Computed values

When H2O adsorbed on a full inhibitor layer of butanoic acid (bound by nPrCOOH + OH* → C4H7O2* + H2O; 5.0 per nm²) on amorphous HfO2 with 6.7 OH per nm² (1.19 nm² cell, gas at 10 Pa) is calculated with transition-state theory on optB88-vdW//r2SCAN+rVV10 (remark: r2SCAN+rVV10 missed its lab check on layers' densities and losses; one patch of a glass that a learned potential made), the log10 of the fractional coverage of physisorbed or chemisorbed intact molecules in equilibrium with the gas at 250 °C, not counting reactions is -5.2.